{"compound": "RbHgF4", "space_group": "C2/c", "method": "r²SCAN", "net magnetic moment μ [μ_B/atom]": 0.00}
{"compound": "Tl3Y2BiS6", "space_group": "C2/m", "method": "r²SCAN+rVV10", "enthalpy of formation [eV per atom]": -1.33}